GGA-PBEsol run on SeTe5Zn6 in Cm, #8, neutral Zn vacancy defect (site 3 of 6), 36-atom supercell, referenced to the pure elements finished: formation energy = 2.2 eV